Computed values

At the optB86b-vdW level, Ti4GeC2P (P-6m2) shows a density of states within about 0.4 eV of the Fermi level of 0.420 states/eV per atom.
At the PET-OMat-S (machine-learned potential) level, the (11-20) facet of ScYSe2 (R3m) (7.6 Å film) shows a surface energy of 0.84 J/m².
According to PET-OMAD-S (machine-learned potential), a neutral aluminum vacancy defect (Vac(Al)) (next to 4 P) in Al2In2P3As (Cm) (32-atom cell, from the pure elements) has a defect formation energy of 4.49 eV.
According to vdW-DF-cx, bismuth at the tin position (Bi(Sn)) (site 1 of 3) in ordered SnS1.6Se0.4 (P-3m1) (1 in 15) (remark: doubtful: it includes the strain energy of another functional's geometry) has a substitution energy of 1.17 eV.